[HSE] Ge4SOTe2 (Fmm2): E_form = -0.22 eV atom⁻¹
[PET-OMat-S (machine-learned potential)] tetragonal Ti₆NbWFe₄ (No. 139): E_form = -0.24 eV atom⁻¹
[GGA-PBEsol] AgGaSeSO8 (C2/m), C2/m order with 100% unlike pairs: E_form = -1.12 eV atom⁻¹
[GGA-PBEsol] Pt10PbSi (Pmmm): E_form = -0.12 eV atom⁻¹
[GGA-PBEsol] orthorhombic Mn₂CuAu₃ (No. 65): E_form = 0.01 eV atom⁻¹
[GGA-PBEsol] MnP-type ruthenium monophosphide: E_form = -0.64 eV atom⁻¹
[GGA-PBEsol] CdSnHg4Zn2Te8 (Cm): E_form = -0.19 eV atom⁻¹
[r2SCAN+SOC] Hf2Cu2GeSiSb2 (P-4m2): E_form = -0.33 eV atom⁻¹
[GGA-PBEsol] Pb2MgHgTe4 (Cmmm): E_form = -0.34 eV atom⁻¹
[GGA-PBEsol] URhSi5 (P4/mmm): E_form = -0.35 eV atom⁻¹
[PET-OMat-S (machine-learned potential)] monoclinic MnTe₃ (No. 11) (remark: doubtful: it includes the strain energy of another functional's geometry): E_form = -0.09 eV atom⁻¹
[PET-OMAD-S (machine-learned potential)] orthorhombic Cu₂Al₄AsPSe₄ (No. 21): E_form = -0.56 eV atom⁻¹
[HSE] trigonal Au₃Ag₄Cu₂In₃ (No. 156): E_form = 0.03 eV atom⁻¹
[OFR2] rhombohedral W₂Mn₃Co (No. 166) (remark: doubtful: it includes the strain energy of another functional's geometry): E_form = -0.06 eV atom⁻¹
[GGA-PBEsol] Mg2MnPN4 (Fmm2): E_form = -0.70 eV atom⁻¹
[GGA-PBEsol] tetragonal HfZrIr₂Co₂Cd₂ (No. 115): E_form = -0.30 eV atom⁻¹
[HSE] cubic Rh₇Cd (No. 225) (remark: doubtful: it includes the strain energy of another functional's geometry): E_form = 0.00 eV atom⁻¹
[SOGGA] monoclinic CdSbS₂Cl (No. 12): E_form = -0.60 eV atom⁻¹
[PET-OMat-S (machine-learned potential)] hexagonal TaTi₃Se₆Te₂ (No. 187) (remark: doubtful: it includes the strain energy of another functional's geometry): E_form = -0.81 eV atom⁻¹
[r²SCAN] Cd4SSe2Te (P4/mmm): E_form = -0.57 eV atom⁻¹
[GGA-PBEsol] orthorhombic Tl₂Cu₃Se₄ (No. 69): E_form = -0.11 eV atom⁻¹
[GGA-PBEsol] orthorhombic TaNiSi (No. 62): E_form = -0.75 eV atom⁻¹
[r²SCAN] monoclinic Al₂In₆P₂Sb₅As (No. 8): E_form = -0.27 eV atom⁻¹
[r²SCAN] NiAuAg3In (P-6m2): E_form = 0.04 eV atom⁻¹
[HSE] monoclinic Ba₂PbWO₆ (No. 12): E_form = -2.37 eV atom⁻¹
[r2SCAN+rVV10] trigonal Al₃B₃N₄As₂ (No. 156): E_form = -0.60 eV atom⁻¹
[GGA-PBEsol] Fe4CoPdNi2 (I4/mmm): E_form = 0.01 eV atom⁻¹
[MACE-MPA-0 (machine-learned potential)] tetragonal Fe₂Ni₉As (No. 123): E_form = -0.10 eV atom⁻¹
[GGA-PBEsol] tetragonal Cs₂CuCl₃Br (No. 107): E_form = -1.39 eV atom⁻¹
[GGA-PBEsol] orthorhombic Mg₂TiSiN₄ (No. 26): E_form = -1.31 eV atom⁻¹
[r²SCAN] MgAuAs (P63/mmc): E_form = -0.27 eV atom⁻¹
[GGA-PBEsol] tetragonal Mg₂Au₁₀AlGa (No. 115): E_form = -0.26 eV atom⁻¹